PET-OMAD-S (machine-learned potential) predicts that hexagonal intermetallic Zr₃Ga (space group P6₃/mmc) has a volume per atom of 20.0 Å^3/atom.
PBEsol gives monoclinic La₃Tl₃S₃Te₂Se (space group Cm) a volume per atom of 31.1 Å^3/atom.
vdW-DF2 predicts that BaAlBSnO6 (space group R3) has a volume per atom of 15.0 Å^3/atom.
PBEsol gives trigonal ordered NaSe₀.₂₅S₀.₇₅ (space group P3m1) a volume per atom of 22.4 Å^3/atom.
GAM gives orthorhombic intermetallic Nb₄Mo₃Pt (space group Pmmm) (ε_biax = +4.5% in the (001) plane) a volume per atom of 17.7 Å^3/atom.
r2SCAN+D3(BJ)-ATM gives tetragonal AuGaSe₂ (gold gallium selenide) (space group I4̄2d) a volume per atom of 24.3 Å^3/atom.
r2SCAN+rVV10 predicts that trigonal TiMo₃S₅Se₃ (space group P3m1) has a volume per atom of 19.2 Å^3/atom.
PET-OMat-S+D3(BJ) (machine-learned potential) predicts that triclinic In₂GaAlSbAs₃ (space group P1) has a volume per atom of 27.0 Å^3/atom.